DFT results

amorphous In66Zn16Ga11Sn7 oxide
functional: r²SCAN+rVV10
remark: a learned potential made the glass; this method failed its lab check; its conductivities tend to be low
vibrational thermal conductivity at 600 K in the Allen–Feldman model: 0.893 W/m·K

amorphous Zr91Hf9 oxide
functional: r²SCAN+rVV10
remark: a learned potential made the glass; this method failed its lab check; its conductivities tend to be low
vibrational thermal conductivity at 600 K in the Allen–Feldman model: 1.23 W/m·K

amorphous hafnium lanthanum oxide (La/(Hf+La) = 0.05)
functional: r²SCAN+rVV10
remark: a learned potential made the glass; this method failed its lab check; its conductivities tend to be low
vibrational thermal conductivity at 100 K in the Allen–Feldman model: 0.413 W/m·K
vibrational thermal conductivity at 150 K in the Allen–Feldman model: 0.566 W/m·K
vibrational thermal conductivity at 200 K in the Allen–Feldman model: 0.684 W/m·K
vibrational thermal conductivity at 250 K in the Allen–Feldman model: 0.770 W/m·K
vibrational thermal conductivity at 400 K in the Allen–Feldman model: 0.910 W/m·K
vibrational thermal conductivity at 500 K in the Allen–Feldman model: 0.953 W/m·K

amorphous Sb26Ge20Se54
functional: r²SCAN+rVV10
remark: a learned potential made the glass; this method failed its lab check; its conductivities tend to be low
vibrational thermal conductivity at 100 K in the Allen–Feldman model: 0.144 W/m·K
vibrational thermal conductivity at 150 K in the Allen–Feldman model: 0.152 W/m·K
vibrational thermal conductivity at 200 K in the Allen–Feldman model: 0.155 W/m·K
vibrational thermal conductivity at 250 K in the Allen–Feldman model: 0.157 W/m·K
vibrational thermal conductivity at 400 K in the Allen–Feldman model: 0.159 W/m·K
vibrational thermal conductivity at 500 K in the Allen–Feldman model: 0.160 W/m·K